Q: What does one-shot HSE06 on r2SCAN+rVV10 orbitals and geometries give for a freestanding (010)-oriented nonpolar Pbcn ZrO2 thin film with a thickness of 5 cation layers (indices in the a, b, c = 5.0, 5.6, 5.2 Å setting, adsorbate-free) (remark: not checked against measurements)?
A: The energy of the parent bulk crystal relative to the bulk monoclinic (P21/c) phase is 108.6 meV per cation.

Q: What does B2GP-PLYP-D3(BJ)//ωB97X-D3(BJ) give for gaseous MoO2(Me-amd) (name: (N,N'-dimethylacetamidinato)dioxomolybdenum) (remark: not checked against measurements)?
A: The first vertical ionization energy is 7.27 eV, the adiabatic ionization energy is 7.03 eV, the EA_v is 0.51 eV, the adiabatic electron affinity Eea is 0.97 eV and the vertical detachment energy of the anion is 1.17 eV.